First-principles data

compound & case & theory & remark & log₁₀(r(TiSi$_{2}$(001))/r(SiO$_{2}$)), T = 150 °C & log₁₀(r(TiSi$_{2}$(001))/r(SiO$_{2}$)), T = 250 °C & log₁₀(r(TiSi$_{2}$(001))/r(SiO$_{2}$)), T = 350 °C \\
\hline
clean (001) surface of C54-phase TiSi$_{2}$ compared with an amorphous SiO$_{2}$ surface bearing 4.1 OH/nm² & initial uptake of (cyclopentadienyl)trimethoxohafnium with no inhibitor, precursor partial pressure 10 Pa & transition-state theory on r2SCAN+rVV10 (no better than guessing on published processes) & this method missed its lab check on sticking probabilities; first steps on ideal surfaces, not a film's selectivity; one patch of a glass that a learned potential made; the slab has a lower form; this approach missed its lab check on selectivity; uptake on TiSi2(001) may be too high & 0.0 & 0.0 & 0.6 \\